| Crystal | Space group | Functional | Theoretical band gap [eV] |
|---|---|---|---|
| SnGe2SiS8 | P-4 | r2SCAN+D3(BJ)-ATM | 2.8 |